Calculated properties

* K3PO2S2 in No. 62, gap: G0W0: G0W0 from r2SCAN calculated minimum direct G0W0 band gap without excitonic effects 6.18 eV
* Cs3PO2S2 in No. 62, gap: G0W0: G0W0 from r2SCAN calculated minimum direct G0W0 band gap without excitonic effects 5.83 eV
* RbGe3TaO9 in P-6c2, gap: G0W0: G0W0 from r2SCAN calculated minimum direct G0W0 band gap without excitonic effects 6.70 eV